r2SCAN+rVV10 shifted to the HSE06 gap gives C5H15Cl2NPW (space group P-1, triclinic) a long-wavelength refractive index of 1.84, an ε∞ of 3.37, an optical constant n at 589 nm of 1.89, a birefringence Δn at long wavelengths of 0.138, a birefringence at 589 nm of 0.173 and an Abbe's number of 19.

r2SCAN gives AlPd2Pr (space group Pnma, orthorhombic) a bulk elastic modulus of 101 GPa.